[transition-state theory on rev-vdW-DF2//r2SCAN+rVV10 (no better than guessing on published processes)] clean TiN(100) versus amorphous SiO2 with a surface OH density of 4.1 per nm², initial uptake of tricarbonyl(trimethylenemethane)ruthenium after the inhibitor hexanethiol (100 Pa; a full layer wherever it stays), P_prec = 10 Pa (remark: this method missed its lab check on sticking probabilities; first steps on ideal surfaces, not a film's selectivity; one patch of a glass that a learned potential made; the limits are for a further step that takes 1 s or no time; the reference surface relaxed to a lower form; the slab has a lower form; this approach missed its lab check on selectivity; uptake on TiN(100) may be too low): lower limit of log10 of the uptake rate on TiN(100) over that on SiO2 (250 °C) = -63.2, lower limit of log10 of the uptake rate on TiN(100) over that on SiO2 (350 °C) = -53.2, upper limit of log10 of the uptake rate on TiN(100) over that on SiO2 (250 °C) = -60.9, upper limit of log10 of the uptake rate on TiN(100) over that on SiO2 (350 °C) = -49.2